We ran DFT (r2SCAN) on MgMoN2 (space group P63/mmc, No. 194) and found that its position of the strongest Raman peak above 50 cm⁻¹ is 575 1/cm, its absolute Raman efficiency of the dominant line at wavenumbers greater than 50 cm⁻¹ is 4410.4 10⁻⁹ per cm and steradian, its combined scattering efficiency of all Raman peaks above 50 cm⁻¹ (longitudinal optical phonons omitted) is 5103.9 10⁻⁹ per cm and steradian, its fraction of the total integrated Raman intensity in the strongest peak is 86 % and its frequency of the highest optical mode at q = 0 neglecting LO–TO splitting is 793 1/cm.